Simulation summary

Np3O12PuRb4 (space group Fmmm); DFT (r2SCAN); cell volume per atom: 16.2 A^3/atom
CaCoZn (space group Cm); DFT (r2SCAN); cell volume per atom: 18.8 A^3/atom